First-principles data

| compound | symmetry | case | method | remark | result |
|---|---|---|---|---|---|
| trigonal ordered Hg0.5Cd0.5Se | P3m1, trigonal | - | r²SCAN | - | lowest Γ-point phonon frequency excluding acoustic modes (imaginary reported as negative) 19.10 cm⁻¹ |
| monoclinic NaLiH4O2BrI | Pm, monoclinic | at 8 GPa | GGA-PBEsol | - | lowest Γ-point phonon frequency excluding acoustic modes (imaginary reported as negative) 82.17 cm⁻¹; ⟨ε∞⟩ 3.405; directionally averaged long-wavelength refractive index 1.845 |
| hexagonal close-packed nickel | - | - | HSE | doubtful: the cell isn't fully relaxed | lowest Γ-point phonon frequency excluding acoustic modes (imaginary reported as negative) -186.8 cm⁻¹ |
| hexagonal Ta4TiVN6 | P-6, hexagonal | - | GGA-PBEsol | - | lowest Γ-point phonon frequency excluding acoustic modes (imaginary reported as negative) 151.2 cm⁻¹; 300 K lattice-scattering resistivity in the basal plane 21.44 μΩ·cm; c-axis ρe-ph at 300 K 17.47 μΩ·cm; electron-phonon coupling strength λ 0.227; conduction-electron mean free path at 300 K 15.11 nm |
| monoclinic TiMoGe2Si2 | C2, monoclinic | - | GGA-PBEsol | - | lowest Γ-point phonon frequency excluding acoustic modes (imaginary reported as negative) 130.4 cm⁻¹; electron-phonon coupling strength λ 0.457; conduction-electron mean free path at 300 K 5.009 nm |
| orthorhombic V9Ti2Re | Cmmm, orthorhombic | +1% biaxial strain in the (010) plane | r²SCAN | - | lowest Γ-point phonon frequency excluding acoustic modes (imaginary reported as negative) 133.7 cm⁻¹ |
| triclinic HgTlAlSeTe3 | P1, triclinic | - | HSE | - | lowest Γ-point phonon frequency excluding acoustic modes (imaginary reported as negative) 36.71 cm⁻¹ |
| rhombohedral SrRuHgH6 | R3m, rhombohedral | - | r²SCAN | - | lowest Γ-point phonon frequency excluding acoustic modes (imaginary reported as negative) 35.07 cm⁻¹ |
| rhombohedral La2NiTe | R-3m, rhombohedral | - | r²SCAN | - | lowest Γ-point phonon frequency excluding acoustic modes (imaginary reported as negative) 57.67 cm⁻¹ |
| monoclinic BaPtSb2 | P2/m, monoclinic | - | HSE | - | lowest Γ-point phonon frequency excluding acoustic modes (imaginary reported as negative) 68.62 cm⁻¹ |
| tetragonal AlAg2 | I4/mmm, tetragonal | - | HSE | - | lowest Γ-point phonon frequency excluding acoustic modes (imaginary reported as negative) 119.3 cm⁻¹ |
| RbYS2 | P63/mmc | +1.5% biaxial strain in the (10-10) plane | r²SCAN | - | lowest Γ-point phonon frequency excluding acoustic modes (imaginary reported as negative) 43.82 cm⁻¹ |
| La2BiO2 | I4/mmm | +2.25% shear strain between [001] and [100] | PET-OMAD-S (machine-learned potential) | - | lowest Γ-point phonon frequency excluding acoustic modes (imaginary reported as negative) 48.40 cm⁻¹ |
| orthorhombic W2Mo | Cmmm, orthorhombic | - | r²SCAN | - | lowest Γ-point phonon frequency excluding acoustic modes (imaginary reported as negative) 123.1 cm⁻¹ |
| orthorhombic Ti3VCN3 | Pmm2, orthorhombic | - | SevenNet-l3i5 (machine-learned potential) | - | lowest Γ-point phonon frequency excluding acoustic modes (imaginary reported as negative) 145.8 cm⁻¹ |
| Ti2Pt2SnSi | R3m | - | PET-OMat-S (machine-learned potential) | - | lowest Γ-point phonon frequency excluding acoustic modes (imaginary reported as negative) 80.37 cm⁻¹ |
| tetragonal Ag2ScGe | P4/mmm, tetragonal | - | LDA | - | lowest Γ-point phonon frequency excluding acoustic modes (imaginary reported as negative) 69.44 cm⁻¹ |
| tetragonal Hf2WNi | P4/mmm, tetragonal | - | HSE | - | lowest Γ-point phonon frequency excluding acoustic modes (imaginary reported as negative) 83.57 cm⁻¹ |
| trigonal InGa3P2Sb2 | P3m1, trigonal | - | PET-OMat-S (machine-learned potential) | - | lowest Γ-point phonon frequency excluding acoustic modes (imaginary reported as negative) 35.04 cm⁻¹ |
| tetragonal Rh5Cd | P4/mmm, tetragonal | -1.2% uniaxial strain along [110] | GGA-PBEsol | - | lowest Γ-point phonon frequency excluding acoustic modes (imaginary reported as negative) 81.73 cm⁻¹ |
| monoclinic SrGa4Se7 | C2/c, monoclinic | - | r²SCAN | - | lowest Γ-point phonon frequency excluding acoustic modes (imaginary reported as negative) 26.18 cm⁻¹; ⟨ε∞⟩ 5.933; directionally averaged long-wavelength refractive index 2.436 |
| hexagonal aluminium antimonide | P63/mmc, hexagonal | +1% biaxial strain in the (0001) plane | MACE-MPA-0 (machine-learned potential) | - | lowest Γ-point phonon frequency excluding acoustic modes (imaginary reported as negative) 93.90 cm⁻¹ |
| tetragonal BaGa3In | I4mm, tetragonal | on the lattice of BaGa3Al | GGA-PBEsol | - | lowest Γ-point phonon frequency excluding acoustic modes (imaginary reported as negative) 40.08 cm⁻¹ |
| monoclinic Cu2Sc2STe3 | C2, monoclinic | - | MACE-MPA-0 (machine-learned potential) | - | lowest Γ-point phonon frequency excluding acoustic modes (imaginary reported as negative) 52.83 cm⁻¹ |
| tetragonal Cu2AlGaSe4 | I-4, tetragonal | - | PET-OMat-S (machine-learned potential) | - | lowest Γ-point phonon frequency excluding acoustic modes (imaginary reported as negative) 58.38 cm⁻¹ |
| tetragonal Cd6S3Se2Te | P-4m2, tetragonal | - | GGA-PBEsol | - | lowest Γ-point phonon frequency excluding acoustic modes (imaginary reported as negative) 27.25 cm⁻¹; average lattice thermal conductivity at 300 K 4.849 W/m·K; lattice thermal conductivity perpendicular to the c axis at 300 K 5.371 W/m·K; lattice thermal conductivity κL along c at 300 K 3.807 W/m·K; orientation-averaged phonon thermal conductivity at 300 K for isotopically pure material 4.940 W/m·K |
| orthorhombic Na3H2F | Immm, orthorhombic | at 1.5 GPa | r²SCAN | - | lowest Γ-point phonon frequency excluding acoustic modes (imaginary reported as negative) 157.0 cm⁻¹ |
| Cu4As | I4/m | - | r²SCAN | - | lowest Γ-point phonon frequency excluding acoustic modes (imaginary reported as negative) 110.2 cm⁻¹ |
| cubic TaCr2Mn | F-43m, cubic | +2.4% biaxial strain in the (111) plane | HSE | - | lowest Γ-point phonon frequency excluding acoustic modes (imaginary reported as negative) 191.8 cm⁻¹ |
| rhombohedral InAl2BAs4 | R3m, rhombohedral | - | GFN1-xTB (tight binding) | - | lowest Γ-point phonon frequency excluding acoustic modes (imaginary reported as negative) -37.90 cm⁻¹ |
| cubic ScAgCd2 | Fm-3m, cubic | +1.6% biaxial strain in the (111) plane | HSE | - | lowest Γ-point phonon frequency excluding acoustic modes (imaginary reported as negative) 90.09 cm⁻¹ |
| monoclinic elemental fluorine | C2/m, monoclinic | at 3 GPa | optB86b-vdW | - | lowest Γ-point phonon frequency excluding acoustic modes (imaginary reported as negative) 101.2 cm⁻¹ |